DFT results

[RPBE//rev-vdW-DF2] the reaction SiIN(CH3)2* → SiN(CH3)2* + I* on Si-terminated TiSi(210) (axes b < c < a) (remark: not checked against measurements): ΔE of reaction with adsorbates at infinite separation = 0.06 eV
[optB88-vdW//rev-vdW-DF2] surface reaction SiH2Cl2(ads) → SiH2Cl(ads) + Cl(ads) on C49-TiSi2(021) with Si termination (lattice parameters a < c < b) (remark: not checked against measurements): ΔE of reaction with adsorbates at infinite separation = -1.19 eV
[rev-vdW-DF2//r²SCAN+rVV10] Ir(111) with a terrace Cl density of 3.9 per nm², etch step *IrCl3 + *Cl → IrCl4(g) (the Ir is an adatom, and takes Cl from the terrace), 1.02 nm² cell (remark: not checked against measurements; the open-shell product is less sure): net reaction energy after product desorption = 4.48 eV, desorption energy of the gaseous reaction product = 4.17 eV, E_des of the product from its lowest-energy adsorbed state found = 4.59 eV
[ωB97M-V//r²SCAN+rVV10] methylated amorphous SiO2 as a model for SiOCH, with 2.8 Si–CH3 nm⁻² and 1.4 OH nm⁻², reaction O-H* + Ru(C6H6)(chd) → O-Ru(C6H6)(chd·H)* (Ru(C6H6)(chd) = (benzene)(1,3-cyclohexadiene)ruthenium) at a full inhibitor layer of bis(dimethylamino)dimethylsilane (bound by SiMe2(NMe2)2 + H* → SiC4H12N* + C2H7N; 0.7 per nm²), 1.45 nm² cell (remark: not checked against measurements; one patch of a glass that a learned potential made; the slab may have a lower form): ΔE_r for forming the adsorbed products from the non-interacting reactants = -0.30 eV
[optB88-vdW//rev-vdW-DF2] reaction AlH(EtCp)* → AlH* + (EtCp)* on Al/Co-terminated CoAl(110) (remark: this method puts whole depositions too far uphill): ΔE of reaction with adsorbates at infinite separation = -0.08 eV
[optB88-vdW//r²SCAN+rVV10] non-crystalline Si3N4 with 4.3 surface NH2 and 4.3 surface NH per square nanometer, reaction [C2H3O2]* + Mo(cht)(CO)3 → [C2H3O2]Mo(cht)(CO)2* + CO (Mo(cht)(CO)3 = tricarbonyl(cycloheptatriene)molybdenum) at a full inhibitor layer of acetic acid (bound by AcOH + NH2* → C2H3O2* + NH3; 4.3 per nm²), less one molecule per cell,, 1.16 nm² cell (remark: not checked against measurements; its edge-sharing tetrahedra may be unusually reactive; one patch of a glass that a learned potential made; the slab has a lower form): ΔE_r for forming the adsorbed products from the non-interacting reactants = -0.01 eV
[rev-vdW-DF2] surface reaction CH3CH* + O* ⟶ CH2CH* + OH* on the Ru(10-15) slab (remark: not checked against measurements): ΔE of reaction with adsorbates at infinite separation = 0.01 eV
[RPBE//rev-vdW-DF2] the reaction SiH3SiH2SiH2* → SiH3SiH2* + SiH2* on Si-terminated Mo3Si(110) (remark: not checked against measurements; an adsorbate has partly split): ΔE of reaction with adsorbates at infinite separation = -0.80 eV
[RPBE//rev-vdW-DF2] Mo(C2H5)F4* dissociation into MoF4* and C2H5* on Mo(110) (remark: this method puts whole depositions too far uphill): ΔE of reaction with adsorbates at infinite separation = -0.71 eV
[optB88-vdW//rev-vdW-DF2] the reaction Hdmap* → dmap* + H* on Cu(111), Hdmap: 1-dimethylamino-2-propanol, dmap: 1-dimethylamino-2-propoxide (remark: not checked against measurements): ΔE of reaction with adsorbates at infinite separation = -0.27 eV
[rev-vdW-DF2] surface reaction CF3C(O)2CC(CF3)O_ads → CF3C(O)CC(CF3)O_ads + O_ads on single-crystal Rh(211) (remark: not checked against measurements): ΔE of reaction with adsorbates at infinite separation = -0.66 eV
[RPBE//rev-vdW-DF2] cleavage of the bond between Ti and the CH3CH(CH2)CH3 ligand in Ti(CH3CH(CH2)CH3)Br3* giving TiBr3* and CH3CH(CH2)CH3* on Al-terminated γ-TiAl(110) (remark: this method puts whole depositions too far uphill; may include the slab's own magnetism): ΔE of reaction with adsorbates at infinite separation = -0.19 eV
[rev-vdW-DF2//r²SCAN+rVV10] clean W(110) surface, reaction HfCp(NMe2)3 → C11H22HfN3* + H* (by C-H scission; HfCp(NMe2)3 = (cyclopentadienyl)tris(dimethylamido)hafnium) at a full inhibitor layer of benzaldehyde (bound by benzaldehyde → C7H5O* + ½ H2; 2.0 per nm²), less one molecule per cell,, 1.48 nm² cell (remark: not checked against measurements): ΔE_r for forming the adsorbed products from the non-interacting reactants = -2.49 eV
[rev-vdW-DF2//r²SCAN+rVV10] hydroxylated monoclinic ZrO2(-111) with 4.5 bridging OH/nm², reaction O-Zr(C5H5)(NMe2)2* + O3 → O-Zr(NMe2)2(C5H5O3)* (oxidant's insertion; following O-H* + ZrCp(NMe2)3 → O-Zr(C5H5)(NMe2)2* + HNMe2; the grafted Zr is bonded to two O of the surface), 1.33 nm² cell (remark: not checked against measurements): E(product) − E(separated reactants) = -0.96 eV
[RPBE//rev-vdW-DF2] surface reaction cyclo[C(CCH3)CHCHCHCH](ads) → cyclo[C(CCH3)CCHCHCH](ads) + H(ads) on NiAl(110) with mixed Al/Ni termination (remark: not checked against measurements): ΔE of reaction with adsorbates at infinite separation = 0.15 eV
[RPBE//rev-vdW-DF2] reaction Al(N(CH3)2)2(acac)* → Al(N(CH3)2)2* + acac* on Al-terminated θ-CuAl2(001), acac: acetylacetonate (remark: this method puts whole depositions too far uphill; the surface itself rearranges): ΔE of reaction with adsorbates at infinite separation = -0.02 eV